Within r²SCAN ΔSCF on r²SCAN+rVV10 geometries, a surface Al atom (bonded to 3 O, and to O of the adsorbate; 0.4 Å above the adsorbate-free surface's top heavy atom) beside reacted acetylacetone (enol) (split into C5H7O2 (on Al) and H (on O)) on Al2O3(0001) (α phase, clean surface) (surface coverage 0.73 nm⁻²) (remark: its calibration, in a metal, may not carry over; other products may be lower) is found to have an Al 2p3/2 BE (vs. E_vac of the adsorbate-free surface, one-point calibration to experiment) of 78.60 eV.